DFT results

Formula, Symmetry, Case, Method, Remark, Result
Y₃Fe₂, "P6₃/m, No. 176", -, GGA-PBEsol, doubtful, DOS within ~0.4 eV of E_F 1.165 states/eV per atom; largest atomic spin magnetic moment 0.990 Bohr magnetons
beta-Si₃N₄ (0001), -, slab thickness = 7.3 Å, GGA-PBEsol, -, VBM depth below vacuum 5.82 eV
In₆PN₅ (101̄0), "P31m, No. 157", slab thickness = 10.9 Å, LDA, doubtful: it includes the strain energy of another functional's geometry, surface energy γ 1.43 J/m²
PtPdTe₄ (010), "P2₁/c, No. 14", slab thickness = 13.5 Å, GGA-PBEsol, -, work function φ 4.58 eV